Simulation summary

Formula  Symmetry  Method  Remark  Hole mass (harmonic mean over directions) [m_e]
trigonal AlCu2ScO4  P-3m1, No. 164  PBE  doubtful  1.535